Computed values

When Ge6SSe3Te2 in P1 is calculated with PBEsol, the lattice constant a is 4.073 Å, the lattice constant b is 7.937 Å and the lattice constant c is 8.928 Å.
When tin-site molybdenum (MoSn) in Sr2SnO4 (strontium orthostannate) in P4_2/ncm (1/4 substitution) is calculated with r2SCAN, the lattice constant a is 5.758 Å, the lattice constant c is 12.48 Å, the mean distance from the doped site to its 6 nearest neighbours is 2.033 Å and the change in volume per atom is -0.649 %.
When intermetallic CaCu2Al2 in I4/mmm is calculated with r2SCAN, the lattice constant a is 4.074 Å and the lattice constant c is 10.66 Å.
When Ni6SiSb in P4/mmm is calculated with r2SCAN, the lattice constant a is 3.595 Å and the lattice constant c is 7.110 Å.
When V4Fe3Co in P4/mmm is calculated with r2SCAN (remark: doubtful), the lattice constant a is 2.909 Å and the lattice constant c is 11.62 Å.
We ran r2SCAN on Fe substituting for Ru in NbRu2Al in Fm-3m (1 in 16) and found that its lattice constant a is 6.140 Å, its mean distance from the doped site to its 8 nearest neighbours is 2.631 Å and its change in volume per atom is -0.696 %.
We ran r2SCAN on Cd4Zn2S3Se3 in Cm and found that its lattice constant a is 15.36 Å, its lattice constant b is 4.112 Å and its lattice constant c is 9.848 Å.
We ran r2SCAN on Zn2Sn2P3As in C2 and found that its lattice constant a is 12.78 Å, its lattice constant b is 5.697 Å, its lattice constant c is 5.708 Å and its β of the conventional cell is 116.5 °.
We ran r2SCAN on intermetallic Pt2CuGa in I4/mmm and found that its lattice constant a is 3.999 Å, its lattice constant c is 6.968 Å, its density is 15.60 g/cm³, its mean distance to the nearest neighbour is 2.652 Å and its shortest distance between two atoms is 2.652 Å.
When intermetallic ScZrRuFe in F-43m is calculated with r2SCAN, the lattice constant a is 6.359 Å.
When strontium-site calcium (CaSr) in Sr2Cu4GeAs3 in C222 (1/6 substitution) is calculated with r2SCAN, the lattice constant a is 5.981 Å, the lattice constant b is 5.980 Å, the lattice constant c is 10.25 Å, the mean distance from the doped site to its 16 nearest neighbours is 3.255 Å and the change in volume per atom is -0.907 %.
When molybdenum-site rhenium (ReMo) (site 2 of 3) in Hf3Nb2Mo3C4 (hafnium niobium molybdenum carbide) in P3m1 (1/12 substitution) is calculated with r2SCAN, the lattice constant a is 3.138 Å, the lattice constant c is 19.90 Å, the mean distance from the doped site to its 6 nearest neighbours is 2.201 Å and the change in volume per atom is 0.153 %.